DFT results

- the gas-phase ligand exchange TiCl4 + SiH3N(CH3)2 → Ti(N(CH3)2)Cl3 + SiH3Cl: PBE0-D3(BJ)//ωB97X-D3(BJ) (remark: not checked against measurements) H(TS) − H(separated reactants) at 298 K on the singlet (S = 0) surface 27.1 kJ/mol
- gas-phase insertion Si(CH3)3(N(CH3)2) + SiF2 → CH3N(CH3)Si(CH3)2SiF2CH3: r2SCAN-D4//ωB97X-D3(BJ) (remark: the same calculation in ωB97M-V missed its lab check on activation energies) H(TS) − H(separated reactants) at 298 K on the singlet (S = 0) surface 85.2 kJ/mol
- the gas-phase reaction HfCpCl3 + SiH(OSiH3)3 → Hf(Si(OSiH3)3)CpCl2 + HCl, second reactant: a molecular model of a hydride; surface modeled: silica: r2SCAN-D4//ωB97X-D3(BJ) (remark: not checked against measurements; another of the model's groups binds in the highest saddle, which may lie too low) H(TS) − H(separated reactants) at 298 K on the singlet (S = 0) surface 199.6 kJ/mol
- gas-phase reaction GeH3Et → GeH2 + C2H6: r2SCAN-D4//PBE0-D3(BJ) (remark: the same calculation in ωB97M-V missed its lab check) single-step barrier height in enthalpy at 298 K 225.2 kJ/mol
- gas-phase reaction AlF3 + H2S → AlF2(SH) + HF: r2SCAN-D4//PBE0-D3(BJ) (remark: not checked against measurements; the saddle lies below the separated products; the barrier from the reactants' complex may be much higher) one-step barrier height in enthalpy at 298 K with respect to the free reactants -15.4 kJ/mol
- gas-phase reaction PH2(OSiMe3) → PH + SiMe3(OH): r2SCAN-D4//PBE0-D3(BJ) (remark: not checked against measurements; the products need a change of spin) single-step barrier height in enthalpy at 298 K 259.7 kJ/mol
- gas-phase ligand exchange between Si(CH3)3(N(CH3)2) and Zn(C2H5)2 to give Si(CH2CH3)(CH3)2(N(CH3)2) and Zn(C2H5)(CH3): ωB97M-V//ωB97X-D3(BJ) (remark: not checked against measurements) H(TS) − H(separated reactants) at 298 K on the singlet (S = 0) surface 148.2 kJ/mol
- gas-phase reaction TaEt5 + H2O → TaEt4(OH) + C2H6: r2SCAN-D4//PBE0-D3(BJ) (remark: not checked against measurements; the barrier from the reactants' complex may be much higher) one-step barrier height in enthalpy at 298 K with respect to the free reactants 4.8 kJ/mol
- the gas-phase reaction ZrEt4 → ZrHEt3 + C2H4: CCSD(T)//ωB97M-V (remark: not checked against measurements; the saddle lies below the separated products) single-step barrier height in enthalpy at 298 K 89.7 kJ/mol
- gas-phase reaction GaH2(vinyl) → GaH + C2H4: CCSD(T)//PBE0-D3(BJ) (remark: not checked against measurements) single-step barrier height in enthalpy at 298 K 253.3 kJ/mol
- gas-phase reaction HfCp2Cl2 + Si(OH)2(OSiH3)2 → Hf(OSi(OH)(OSiH3)2)Cp2Cl + HCl, second reactant: a molecular model of a geminal silanol; surface modeled: silica: ωB97M-V//ωB97X-D3(BJ) (remark: not checked against measurements; the saddle lies below the separated products) H(TS) − H(separated reactants) at 298 K on the singlet (S = 0) surface -14.8 kJ/mol
- gas-phase reaction Ti(iBu)4 → TiH(iBu)3 + Me2C=CH2: ωB97M(2)//ωB97M-V (remark: not checked against measurements; the saddle lies below the separated products) single-step barrier height in enthalpy at 298 K 105.9 kJ/mol
- the gas-phase reaction cyclo[CH(SiCl3)CHCHCHCH] → cyclo[C(SiCl2)CHCHCHCH] + HCl: optB88-vdW//PBE0-D3(BJ) (remark: the same calculation in ωB97M-V missed its lab check on main-group barriers; the saddle lies below the separated products) activation enthalpy of an individual reaction step at 298 K 262.0 kJ/mol
- gas-phase abstraction Ti(N(CH3)2)4 + CH3 → Ti(CH3NCH2)(N(CH3)2)3 + CH4: PBE0-D3(BJ)//ωB97X-D3(BJ) (remark: the same calculation in ωB97M-V missed its lab check on activation energies) ΔH‡ (298 K, doublet path, vs. separated reactants) 14.7 kJ/mol
- gas-phase silylation reaction Al(CH3)2Cl + SiH4 → Al(SiH3)(CH3)2 + HCl: r2SCAN-D4//ωB97X-D3(BJ) (remark: not checked against measurements; the saddle lies below the separated products) H(TS) − H(separated reactants) at 298 K on the singlet (S = 0) surface 145.0 kJ/mol
- gas-phase proton-transfer reaction Si(CH3)4 + HCOOH → Si(CH3)3(OCHO) + CH4: CCSD(T)//ωB97X-D3(BJ) (remark: the same calculation in ωB97M-V missed its lab check on activation energies) H(TS) − H(separated reactants) at 298 K on the singlet (S = 0) surface 175.8 kJ/mol
- gas-phase abstraction WH2Cp2 + NH2 → WHCp2 + NH3: PBE0-D3(BJ)//ωB97X-D3(BJ) (remark: the same calculation in ωB97M-V missed its lab check on activation energies; strong spin-orbit coupling is left out) ΔH‡ (298 K, doublet path, vs. separated reactants) -13.5 kJ/mol
- gas-phase reaction TiCl4 + H2O → TiCl3(OH) + HCl: PBE0-D3(BJ) (remark: not checked against measurements; the barrier from the reactants' complex may be much higher) one-step barrier height in enthalpy at 298 K with respect to the free reactants 36.2 kJ/mol, ΔS^‡ of the elementary step at 298 K and 1 bar, vs. separated reactants -129 J/(mol K)
- gas-phase reaction Al(C2H5)3 → AlH(C2H5)2 + C2H4: r2SCAN+rVV10//PBE0-D3(BJ) (remark: the same calculation in ωB97M-V missed its lab check on main-group barriers; the saddle lies below the separated products) activation enthalpy of an individual reaction step at 298 K 104.9 kJ/mol
- gas-phase reaction Si(CH3)3(OCH3) + Si(NH2)(OSiH3)3 → Si(CH3)3(NH2) + Si(OCH3)(OSiH3)3, second reactant: a molecular model of an amino group on oxide; surface modeled: silicon oxynitride: ωB97M-V//ωB97X-D3(BJ) (remark: not checked against measurements) H(TS) − H(separated reactants) at 298 K on the singlet (S = 0) surface 74.1 kJ/mol
- gas-phase reaction HiPr-amd → CH3CH(CH3)NHC(CH3)NH + CH3CHCH2, HiPr-amd: N,N'-diisopropylacetamidine: ωB97M-V//PBE0-D3(BJ) (remark: this method missed its lab check on main-group barriers) activation enthalpy of an individual reaction step at 298 K 271.7 kJ/mol
- gas-phase protolysis Al(CH3CH(CH3)O)(CH3)2 + HCl → Al(CH3CH(CH3)O)(CH3)Cl + CH4: PBE0-D3(BJ)//ωB97X-D3(BJ) (remark: the same calculation in ωB97M-V missed its lab check on activation energies) H(TS) − H(separated reactants) at 298 K on the singlet (S = 0) surface -6.7 kJ/mol
- gas-phase reaction W(NEt2)6 → WH(NEt2)5 + EtN=CHMe: ωB97M(2)//PBE0-D3(BJ) (remark: not checked against measurements) single-step barrier height in enthalpy at 298 K 235.2 kJ/mol
- gas-phase silylation reaction B(CH3)3 + Si2H6 → CH3B(CH3)SiH3 + SiH3CH3: PBE0-D3(BJ)//ωB97X-D3(BJ) (remark: not checked against measurements) H(TS) − H(separated reactants) at 298 K on the singlet (S = 0) surface 147.9 kJ/mol